First-principles data

| crystal | symmetry | case | method | density of states within about 0.2 eV of the Fermi level [states/eV per atom] |
|---|---|---|---|---|
| orthorhombic TiCoNi<sub>2</sub>Al<sub>2</sub> | Amm2 | ε_[010] = -1.6%, uniaxial | DFT-LDA | 0.592 |